First-principles data

Crystal, Case, Functional, Remark, lg(k/s⁻¹) at 400 °C, lg(k/s⁻¹) at 550 °C, lg(k/s⁻¹) at 700 °C
otherwise bare GaAs(110), "reaction SiH3* → SiH2* + H* (decomposition of an adsorbed fragment; the group's H moves to a surface Ga atom that is two bonds from its site, and its Si atom bonds to a surface As atom that is three or more bonds from its site) at two bonded surface atoms (Ga-SiH3 and As-H), slab model with a 1.35 nm² lateral cell", transition-state theory on rev-vdW-DF2//r2SCAN+rVV10, r2SCAN+rVV10 missed its lab check on barriers, 4.9, 6.2, 7.0